We ran MACE-MPA-0 (machine-learned potential) on NiAg2Si (I4/mmm) and found that its elastic constant C11 is 134.0 GPa, its elastic constant C12 is 153.0 GPa, its elastic constant C13 is 85.13 GPa, its elastic constant C33 is 122.8 GPa and its elastic constant C44 is 30.33 GPa.

When magnesium mercury oxide (Mg5HgO6) (P-3m1) is calculated with PET-OMAD-S (machine-learned potential) (remark: doubtful: the cell is unstable against strain in DFT), the elastic constant C11 is 283.0 GPa, the elastic constant C12 is 79.79 GPa, the elastic constant C13 is 74.53 GPa, the elastic constant C33 is 323.6 GPa and the elastic constant C44 is -745.3 GPa.

When the Ca-Mg-Zn-Al compound CaMgZn2Al (I-4m2) is calculated with PET-OMat-S (machine-learned potential), the elastic constant C11 is 48.75 GPa, the elastic constant C12 is 52.38 GPa, the elastic constant C13 is 38.72 GPa, the elastic constant C33 is 68.98 GPa and the elastic constant C44 is 29.30 GPa.

When the Ta-Nb-Ag-Ni compound TaNbAgNi (P4mm) is calculated with PET-OMat-S (machine-learned potential), the elastic constant C11 is 166.9 GPa, the elastic constant C12 is 193.8 GPa, the elastic constant C13 is 128.9 GPa, the elastic constant C33 is 187.1 GPa and the elastic constant C44 is 64.58 GPa.

When cadmium tin telluride (Cd3SnTe4) (I-42m) is calculated with PET-OMAD-S (machine-learned potential) (remark: doubtful: the cell is unstable against strain in DFT), the elastic constant C11 is 42.41 GPa, the elastic constant C12 is 35.52 GPa, the elastic constant C13 is 33.82 GPa, the elastic constant C33 is 41.10 GPa and the elastic constant C44 is -29.06 GPa.

When the V-Rh compound VRh (Pm-3m) is calculated with DFT (PBEsol) (remark: doubtful: the cell is unstable against strain in DFT), the elastic constant C11 is 156.6 GPa, the elastic constant C12 is 266.3 GPa and the elastic constant C44 is 97.31 GPa.

When Na2CuAsS4 (I-42m) is calculated with DFT (PBEsol) (remark: doubtful: the cell is unstable against strain in DFT), the elastic constant C11 is 53.11 GPa, the elastic constant C12 is 42.09 GPa, the elastic constant C13 is 30.27 GPa, the elastic constant C33 is 76.99 GPa and the elastic constant C44 is -6.18 GPa.

We ran MACE-MPA-0 (machine-learned potential) on HfPt2Si2 (I4/mmm) and found that its elastic constant C11 is 140.5 GPa, its elastic constant C12 is 256.7 GPa, its elastic constant C13 is 195.3 GPa, its elastic constant C33 is 354.8 GPa and its elastic constant C44 is 42.67 GPa.

When barium copper telluride (BaCu2Te2) (P-3m1) is calculated with SevenNet-l3i5 (machine-learned potential) (remark: doubtful: the cell is unstable against strain in DFT), the elastic constant C11 is 79.99 GPa, the elastic constant C12 is 32.25 GPa, the elastic constant C13 is 28.51 GPa, the elastic constant C33 is 71.14 GPa and the elastic constant C44 is -12.91 GPa.

When the Zn-Pd-Ni-In compound ZnPdNiIn (F-43m) is calculated with SevenNet-l3i5 (machine-learned potential), the elastic constant C11 is 118.5 GPa, the elastic constant C12 is 132.5 GPa and the elastic constant C44 is 23.56 GPa.

When MgPt3Ag2 (P-3m1) is calculated with PET-OMat-S (machine-learned potential), the elastic constant C11 is 225.4 GPa, the elastic constant C12 is 121.3 GPa, the elastic constant C13 is 86.40 GPa, the elastic constant C33 is 263.9 GPa and the elastic constant C44 is 19.81 GPa.

We ran MACE-MPA-0 (machine-learned potential) on NiCuAl2 (I-4m2) and found that its elastic constant C11 is 158.7 GPa, its elastic constant C12 is 165.4 GPa, its elastic constant C13 is 90.09 GPa, its elastic constant C33 is 230.5 GPa and its elastic constant C44 is 65.66 GPa.

When lithium silver titanium sulfide (LiAg3TiS4) (P-43m) is calculated with SevenNet-0+D3(BJ) (machine-learned potential), the elastic constant C11 is 42.10 GPa, the elastic constant C12 is 27.91 GPa, the elastic constant C44 is -7.86 GPa and the highest zone-centre vibration of the computed cell is 354.6 cm⁻¹.

When the Hf-Nb-Zn compound HfNbZn2 (Fm-3m) is calculated with PET-OMAD-S (machine-learned potential) (remark: doubtful: the cell is unstable against strain in DFT), the elastic constant C11 is 129.7 GPa, the elastic constant C12 is 139.8 GPa and the elastic constant C44 is 74.52 GPa.

We ran DFT (PBEsol) on Hf2GaGe3 (R-3m) (remark: doubtful: the cell is unstable against strain in DFT) and found that its elastic constant C11 is 95.55 GPa, its elastic constant C12 is 108.1 GPa, its elastic constant C13 is 78.23 GPa, its elastic constant C33 is 195.3 GPa and its elastic constant C44 is 9.95 GPa.

When Ga3Al2N2Sb3 (R3m) is calculated with SevenNet-l3i5 (machine-learned potential), the elastic constant C11 is 46.79 GPa, the elastic constant C12 is 51.00 GPa, the elastic constant C13 is 42.67 GPa, the elastic constant C33 is 87.53 GPa and the elastic constant C44 is 10.63 GPa.